First-principles data

gas-phase reaction Ru(C2H5)Cp(CO)2 + Si(OH)(OSiH3)3 → Ru(OSi(OSiH3)3)Cp(CO)2 + C2H6, second reactant: a molecular model of a lone silanol; surface modeled: silica
functional: r2SCAN-D4//ωB97X-D3(BJ)
remark: not checked against measurements; a lower saddle may exist
ΔHTS (298 K, singlet, step 2 of 2, vs. separated reactants): 125.8 kJ mol⁻¹

amorphous Ga-Zn mixed oxide with a molar Ga-to-Zn ratio of 2:1, Zn atom (bonded to 4 O at 1.93 to 1.98 Å), quenched sample no. 6, free of defects
functional: LAK on r2SCAN geometries
remark: such values missed their lab check; a learned potential made the glass
zinc-67 quadrupolar coupling C_Q: -15.9 MHz

gas-phase protolysis Ru(CH3)Cp(CO)2 + N2H4 → Ru(NH2NH)(CH3)(CO)2 + CpH
functional: ωB97X-D3(BJ)
activation entropy at 298 K and 1 bar relative to the separated reactants on the singlet surface: -176.0 J/(mol K)
zero-point vibrational energy contribution to the enthalpy of activation from separated reactants along the singlet path: -8.6 kJ mol⁻¹

WC (P-6m2), palladium diffusing by the vacancy mechanism, substitutional on the W site, paired with V_W
functional: PBEsol on r2SCAN geometries
remark: the same calculation in r2SCAN missed its lab check
Ea for diffusion at constant cv: 3.15 eV

amorphous Ga-Zn mixed oxide with a molar Ga-to-Zn ratio of 1:2, Ga atom (bonded to 5 O; 3.47 Å from the defect) at an O vacancy holding one H (charge +1; as H on metal; the missing O was bonded to 4 Zn; nearest metals Zn at 1.7 Å, Zn at 1.9 Å, Zn at 2.1 Å, Zn at 2.4 Å and Zn at 3.4 Å)
functional: LAK on r2SCAN geometries
remark: such values missed their lab check; a learned potential made the glass
gallium-71 quadrupolar coupling C_Q: 21.3 MHz

GaN(0001) fully capped at the top Ga atoms by OH (three in four) and H2O (one in four), recoil ejection of Ga(OH) from the surface, Ga(OH) with 3 Ga-N bonds to the surface given 11.01 eV of translational energy straight out along the normal, its Ga starting 2.34 Å under the highest atom, single run in a 1.05 nm² cell at 0 K
functional: r2SCAN molecular dynamics
magnetic moment summed over the atomic spheres of the Ga(OH) at 11.8 fs: 0.00 μ_B
magnetic moment summed over the atomic spheres of the Ga(OH) at 22.3 fs: 0.00 μ_B
magnetic moment summed over the atomic spheres of the Ga(OH) at 37.3 fs: 0.00 μ_B
magnetic moment summed over the atomic spheres of the Ga(OH) at 56.8 fs: 0.20 μ_B
magnetic moment summed over the atomic spheres of the Ga(OH) at 82.3 fs: 0.25 μ_B
magnetic moment summed over the atomic spheres of the Ga(OH) at 112.3 fs: 0.27 μ_B

α-AlF3(01-12) with one added AlF3 unit, ligand transfer F* + SnCl4 → Cl* + SnFCl3, which hands Cl to the added Al atom (originally bonded to 5 F), 1.92 nm² cell
functional: transition-state theory on HSE06-D3(BJ)//r2SCAN+rVV10
remark: r2SCAN+rVV10 missed its lab check on barriers; a lower path may exist; the products lie above the transition state
log10 of the rate in s⁻¹ at which a free site reacts over the barrier with the gas at 1 Torr, 250 °C: -4.6
log10 of the rate in s⁻¹ at which a free site reacts over the barrier with the gas at 1 Torr, 350 °C: -3.6
log10 k_ads→TS (s⁻¹) at 150 °C, adsorbed state as reactant: -8.5
log10 k_ads→TS (s⁻¹) at 250 °C, adsorbed state as reactant: -4.3
log10 k_ads→TS (s⁻¹) at 350 °C, adsorbed state as reactant: -1.4

diamond (C), germanium-vacancy pair (Ge_C–V_C), charge -1, spin 1/2, about C2h symmetry, nucleus: C with 4 C at 1.54 to 1.56 Å, 2.46 Å from the atom with the most spin, mean of 4 alike
functional: PBEsol on HSE06 geometries
remark: not a gapped ground state in this method
isotropic ¹³C hyperfine coupling constant: 6.94 MHz
dipolar ¹³C hyperfine coupling constant T (A∥ = a_iso + 2T): 1.49 MHz
integrated spin magnetization in the atom's Voronoi volume: 0.011 electrons